Calculated properties

Mg-doped 4H-SiC (P6₃mc, 1.56% of C sites substituted, 7.6×10²⁰ cm⁻³), neutral dopants in a periodic cell, on a hexagonal site adjacent to 4 Si, pure-host r2SCAN lattice, site symmetry m, spin-orbit coupling excluded by TASK on r2SCAN geometries (remark: not checked against measurements; another form is close in energy, and other methods may prefer it) -> hole–dopant coupling strength (RMS matrix element × cell volume, Δk = 0.59 Å⁻¹, 0.14 eV from the VBM) 99 eV Å³
3C-SiC (F-43m) with B on 1.56% of the Si sites (7.6×10²⁰ cm⁻³), periodic array of neutral dopants, at the undoped r2SCAN lattice, no spin-orbit coupling by r²SCAN (remark: not checked against measurements) -> hole–dopant coupling strength (RMS matrix element × cell volume, Δk = 0.62 Å⁻¹, 0.14 eV from the VBM) 21 eV Å³
bulk AlSb (F-43m) in which 3.12% of the aluminum sites are occupied by beryllium (impurity density 5.4×10²⁰ cm⁻³), periodically arranged neutral impurities, cell dimensions from r2SCAN+rVV10 for the undoped crystal, no spin-orbit interaction by HSE06 on r2SCAN geometries (remark: not checked against measurements) -> hole–dopant coupling strength (RMS matrix element × cell volume, Δk = 0.51 Å⁻¹, 0.21 eV from the VBM) 31 eV Å³
CdTe (F-43m) with Na on 1.56% of the Cd sites (2.3×10²⁰ cm⁻³), periodic array of neutral dopants, at the undoped r2SCAN+rVV10 lattice, no spin-orbit coupling by LAK on r2SCAN geometries (remark: not checked against measurements) -> hole–dopant coupling strength (RMS matrix element × cell volume, Δk = 0.42 Å⁻¹, 0.12 eV from the VBM) 34 eV Å³
C-doped AlP (F-43m, 6.25% of P sites substituted, 1.5×10²¹ cm⁻³), regularly spaced neutral dopants, constrained to the pristine r2SCAN cell, no SO coupling by TASK on r2SCAN geometries (remark: not checked against measurements) -> hole–dopant coupling strength (RMS matrix element × cell volume, Δk = 0.81 Å⁻¹, 0.16 eV from the VBM) 25 eV Å³
Si (Fd-3m) with Zn on 1.56% of the Si sites (7.7×10²⁰ cm⁻³), periodic array of neutral dopants, at the undoped r2SCAN lattice, no spin-orbit coupling by TASK on r2SCAN geometries (remark: not checked against measurements) -> hole–dopant coupling strength (RMS matrix element × cell volume, Δk = 0.58 Å⁻¹, 0.29 eV from the VBM) 180 eV Å³
γ-InSe (R3m) doped with Cd on 3.12% of the In sites (5.3×10²⁰ cm⁻³), bulk layered material, dopants in the neutral charge state, periodically repeated, on the site beside 3 Se and 1 In below the midplane of its layer (along z), pristine-host r2SCAN+rVV10 cell, 3m point symmetry, without SOC by HSE06 on r2SCAN+rVV10 geometries (remark: not checked against measurements; another form is close in energy, and other methods may prefer it) -> hole–dopant coupling strength (RMS matrix element × cell volume, Δk = 0.52 Å⁻¹, 0.36 eV from the VBM) 140 eV Å³
ZnTe (F-43m) with N on 1.56% of the Te sites (2.8×10²⁰ cm⁻³), periodic array of neutral dopants, at the undoped r2SCAN+rVV10 lattice, no spin-orbit coupling by TASK on r2SCAN geometries (remark: not checked against measurements) -> hole–dopant coupling strength (RMS matrix element × cell volume, Δk = 0.45 Å⁻¹, 0.14 eV from the VBM) 5 eV Å³
bulk ZnTe (F-43m) in which 3.12% of the tellurium sites are occupied by nitrogen (impurity density 5.6×10²⁰ cm⁻³), periodically arranged neutral impurities, cell dimensions from r2SCAN+rVV10 for the undoped crystal, no spin-orbit interaction by r²SCAN (remark: not checked against measurements) -> hole–dopant coupling strength (RMS matrix element × cell volume, Δk = 0.52 Å⁻¹, 0.21 eV from the VBM) 66 eV Å³
bulk GaP (F-43m) in which 3.12% of the phosphorus sites are occupied by silicon (impurity density 7.7×10²⁰ cm⁻³), regularly spaced neutral dopants, constrained to the pristine r2SCAN cell, no SO coupling by HSE06 on r2SCAN geometries (remark: not checked against measurements) -> hole–dopant coupling strength (RMS matrix element × cell volume, Δk = 0.58 Å⁻¹, 0.27 eV from the VBM) 100 eV Å³
GaAlAs2 (P-4m2) with Zn on 12.5% of the Ga sites (1.4×10²¹ cm⁻³), ordered alloy, periodic array of neutral dopants, at the undoped r2SCAN lattice, no spin-orbit coupling by LAK on r2SCAN geometries (remark: not checked against measurements) -> hole–dopant coupling strength (RMS matrix element × cell volume, Δk = 0.78 Å⁻¹, 0.23 eV from the VBM) 68 eV Å³
InAlP2 (P-4m2) containing 1.4×10²¹ Cd atoms/cm³ in place of 12.5% of the Al atoms, chemically ordered alloy, periodic neutral impurities, r2SCAN lattice of the undoped host, spin-orbit coupling neglected by r²SCAN (remark: not checked against measurements) -> hole–dopant coupling strength (RMS matrix element × cell volume, Δk = 0.78 Å⁻¹, 0.21 eV from the VBM) 67 eV Å³